| compound | space group | case | method | remark | total spin magnetic moment of the cell [Bohr magnetons] | maximum spin magnetic moment on a single atom [Bohr magnetons] |
|---|---|---|---|---|---|---|
| Bi2Mg2Ca | P-3m1, no. 164 | neutral missing Bi atom, 30 atoms/cell | DFT (PBEsol) | doubtful | 0.337 | 0.010 |
| ZnMgCl4 | P-4m2, no. 115 | substitutional Se impurity at the Cl site (next to 2 Zn), 6.25% Se-doped | DFT-LDA | - | 1 | 0.817 |
| β-Ge3N4 | P63/m, no. 176 | neutral missing Ge atom, 28 atoms/cell | AM05 | - | 4 | 0.982 |
| Li5PCl2 | P2/m, no. 10 | neutral missing Li atom (site 3 of 5), 32 atoms/cell | r2SCAN+D4 | doubtful | 0.333 | 0.039 |
| SnBaF6 | R-3, no. 148 | substitutional Bi impurity at the Sn site, substituted fraction x = 1/4 | PBE+D3 | - | 1 | 0.231 |
| high-temperature clinoenstatite (MgSiO3) | - | substitutional Au impurity at the Mg site (site 2 of 2), substituted fraction x = 1/8 | DFT (r2SCAN) | - | 1 | 0.577 |
| GeSi5N8 | Pm, no. 6 | neutral missing N atom (site 6 of 8), 28 atoms/cell | PBE+D3 | doubtful | 0.500 | 0.176 |
| GeSi2N4 | Pm, no. 6 | neutral missing N atom (site 8 of 8), 28 atoms/cell | DFT (PBEsol) | doubtful | 0.372 | 0.049 |